Crystal; Method; Remark; Extra thickness [Å]; Excess energy per cation over the crystalline oxide [eV]
amorphous SiO2–HfO2 dielectric stack incorporating a layer of Ta–Be–O with cation fractions of 75% Ta and 25% Be; r2SCAN meta-GGA; a learned potential made the glass; 2.75; 0.274
amorphous SiO2–HfO2 dielectric stack incorporating a layer of Al–Nb–O with cation fractions of 50% Al and 50% Nb; r2SCAN meta-GGA; a learned potential made the glass; 2.68; 0.207
amorphous SiO2–HfO2 dielectric stack incorporating a layer of W–Al–O with cation fractions of 75% W and 25% Al; r2SCAN meta-GGA; a learned potential made the glass; 3.80; 0.223
amorphous SiO2/HfO2 with an oxide layer of 75% Ba and 25% Zr; r2SCAN meta-GGA; a learned potential made the glass; 3.02; -1.08
amorphous SiO2–HfO2 dielectric stack incorporating a layer of Ta–Al–O with cation fractions of 75% Ta and 25% Al; r2SCAN meta-GGA; a learned potential made the glass; 2.98; 0.261